DFT results

crystal  symmetry  system  functional  result  experiment
YFeB4  Pbam  -  r²SCAN  bulk modulus 195 GPa  -
Co9Si4B2  I-42m  -  r²SCAN  net moment 0.42 μB/atom  -
rhombohedral Sr3Bi2Te2S4  R-3m  -  r2SCAN+rVV10  density 5.45 g/cm³; energy above competing phases 12 meV/atom; cohesive energy 4.07 eV/atom  -
burnt lime (CaO)  -  (100)-oriented surface  r²SCAN  surface energy 0.79 J/m2  CaO (Fm-3m): mean surface energy = 1.31 J/m² (heat of solution)
ZrTiIr  Imma  (211) surface  r²SCAN  surface energy 2.27 J/m2  -
tetragonal ScNb2O6  P4_2/mnm  -  r²SCAN  volume 11.9 Å³/atom  -
orthorhombic HfGaGe  Cmcm  (010)-oriented surface, sites: 1  RPA, on RPBE's structures  adsorption energy of O in the RPA -1.00 eV  -
L12-ordered AgAu3  -  (111)-oriented surface  RPBE  adsorption energy of H by RPBE 0.291 eV; adsorption energy of CO by RPBE -0.04 eV; adsorption energy of H less that of CO by RPBE 0.33 eV  -
perovskite zinc metagermanate  Pnma  -  HSE06  calculated least direct gap 4.01 eV; calculated band gap with spin-orbit coupling 4.01 eV; density 6.68 g/cm³; energy above competing phases 131 meV/atom  -
rhombohedral GdH2Cl  R-3m  -  r2SCAN+rVV10  volume 14.8 Å³/atom  -
rhombohedral Sr2TeS  R-3m  -  r²SCAN  energy of formation -2.21 eV/atom  -
In4Sb3As  P-43m  -  r2SCAN with spin-orbit coupling  band gap by r2SCAN with spin-orbit coupling 0.00 eV  -